Calculated properties

At the DFT (PBEsol) level, the band of the Si-O stretch of OH bonded to Si (mixed with the motion of the slab's own bonds; 3 modes per cell) at the reacting site before the step O-H* + SiMe3Cl → O-SiMe3* + HCl on amorphous SiO$_2$ slab bearing 4.1 OH per square nanometer of surface (1.5 nm² supercell) (remark: not checked against measurements; one small patch, and a learned potential made the glass; rough, from few k-points) shows an infrared intensity (per cell, summed over both in-plane directions) of 450 km/mol.
According to DFT (PBEsol), the band of the antisymmetric deformation of SiH3 bonded to Si (2 modes per cell) at the reacting site after the step SiH4(g) → SiH3* + H* (at an adatom and the nearest rest atom (bare Si and bare Si)) on clean Si(111)-2×2 with adatoms (1.5 nm² cell) (remark: not checked against measurements; the product may have lower forms) has an infrared intensity (per cell, field normal to the surface) of 0.0 km/mol.